- amorphous indium gallium zinc oxide (In:Ga:Zn = 3:1:2 in atomic ratio) with interstitial hydrogen, simulation cell of 168 atoms, sample ID 3: DFT-r2SCAN (remark: a learned potential made the glass; the activation energy is too high, to judge by measurements; corrected for the glass's own relaxation) activation energy for long-range migration out of the deepest trap site, charge +1 1.22 eV
- a 4-layer stack of GaSe in AbbA BccB CbbC AccA stacking, sites lettered from the bottom, anions in capitals: r²SCAN+rVV10 (remark: not checked against measurements) average electrostatic potential at the atoms of layer 2 relative to those of layer 1 (layers numbered from the bottom) -11.2 mV, charge transfer (CT) in electrons from lower layer 1 to upper layer 2 0.60 ×10¹² cm⁻², average electrostatic potential at the atoms of layer 3 relative to those of layer 2 (layers numbered from the bottom) 0.0 mV, charge transfer (CT) in electrons from lower layer 2 to upper layer 3 0.00 ×10¹² cm⁻², average electrostatic potential at the atoms of layer 4 relative to those of layer 3 (layers numbered from the bottom) 11.2 mV, charge transfer (CT) in electrons from lower layer 3 to upper layer 4 -0.60 ×10¹² cm⁻²
- unfunctionalized MgO(100), ordered monolayer of the amine C18H39N (R-NH2 → RNH2*, R = octadecyl), Γ = 3.79 molecules nm⁻², 1/cell: BEEF-vdW on rev-vdW-DF2 geometries (remark: this kind of calculation missed its lab check; such changes were mostly too negative) vacuum level shift ΔE_vac on coating, excluding band bending -1.29 eV
- shorted capacitor of polar (Pca21) Hf0.5Zr0.5O2 (001) on Ti-ended TiN(111) and under RuAl(110), 8 cation planes thick, ordered alloy, rock-salt TiN and CsCl-type RuAl strained to fit the film, abrupt single-domain model, polarization counted from cubic fluorite: RPBE on r²SCAN+rVV10 geometries (remark: not checked against measurements; such voltages were far off in lab checks, mostly with the wrong sign) V_built-in (top-electrode minus bottom-electrode electron barrier, zero electric displacement) 0.94 V
- amorphous SiO2 slab with 2.1 –OSiMe3/nm² and 2.1 OH/nm² on its surface, O atom (in O3; bonded to O, and to Si of the surface) of reacted O3 (turned into CH3O3 (with CH3 from the slab, on Si)), areal coverage of 0.69 per square nanometer: PBEsol ΔSCF on r²SCAN+rVV10 geometries (remark: not checked against measurements; one small patch, and a learned potential made the glass; the surface is metastable, as it has a lower form; other products may be lower) O 1s core-electron binding energy shift (ΔCEBE) relative to O bound to O in an isolated O3 molecule -4.30 eV
- wurtzite aluminium nitride, carbon substituting for nitrogen neighboring magnesium substituting for aluminum (C(N)–Mg(Al)), charge -1, spin 1/2, about C3v symmetry, nucleus: Al with 4 N at 1.88 to 1.90 Å, 4.25 Å from the atom with the most spin, mean of 6 alike: DFT-HSE06 (remark: the isotropic part lacks core polarization) isotropic hyperfine parameter a for ²⁷Al 0.76 MHz, ²⁷Al dipolar hyperfine coupling b (A∥ = a_iso + 2b) 0.42 MHz
- titanium aluminum nitride (TiAlN2) (I4_1/amd), sulfur hopping between interstitial positions, in its equilibrium configuration S kicks out a host N atom and occupies its site: PBEsol on rescaled r²SCAN geometries (remark: not checked against measurements; the small cell strains the interstitial, raising its energy; the small cell strains the saddle, raising its energy; a lower path may have been missed; by separate channels that join only at a higher energy) migration energy Em within the (001) plane excluding ZPE 3.32 eV, activation energy for migration in the (001) plane including r2SCAN zero-point energy 3.32 eV
- amorphous Ga2O3, 15 non-hydroxyl O atoms (those within 4 Å of the defect) at interstitial H (charge -1; as a hydroxyl; nearest metals Ga at 2.3 Å, Ga at 2.5 Å, Ga at 2.7 Å, Ga at 2.8 Å and Ga at 3.0 Å): DFT-r2SCAN (remark: not checked against measurements; a learned potential made the glass; metals trap two of the electrons; includes a lasting rearrangement of the glass; without the cell's charged background, about 0.2 eV higher per unit of positive charge) average defect-induced change in the initial-state O 1s binding energy of the same atoms 0.02 eV
- rutile SnO2 (P42/mnm), Os on Sn's site, in its lowest form at each charge: DFT-HSE06 (remark: the supercell may bias an open shell's anisotropy; not checked against measurements) dE_f/dε for biaxial strain in the (001) plane, tension positive, q = 0 86 meV/%, dE_f/dε (uniaxial stress ∥ [100], tensile ε > 0, q = 0) 18 meV/%
- Fe_1 on W(110): RPBE (remark: the same calculation in r2SCAN+rVV10 missed its lab check on metal adatoms) adsorption energy relative to the free atom (negative = bound) -4.092 eV
- beta-trisilicon tetranitride, titanium substituting for silicon neighboring a vacancy on the nitrogen sublattice (Ti(Si)–V(N)), N sublattice position coordinated by 3 Si atoms, mean separation 1.73 Å, total spin magnetization 0 μB (charge state +1), 1 μB (charge state 0): HISS (remark: such barriers missed their lab check, and real ones can be far lower) classical hole capture barrier at charge 0 from the configuration coordinate diagram 0.57 eV, Marcus hole-capture barrier, q = 0 0.53 eV
- diffusion of P in bulk bcc Mo: DFT-r2SCAN (remark: this method missed its lab check) ΔE_sub of P relative to the most stable P state there 0.00 eV, substitutional phosphorus–molybdenum vacancy pair energy relative to the most stable phosphorus state there 2.67 eV, relative energy of the P interstitial or interstitialcy, referenced to the most stable P state there 3.84 eV